Calculated properties

BaKPSe4(100) (space group Pnma) was studied in r2SCAN+rVV10, where its surface energy equals 0.31 J/m2.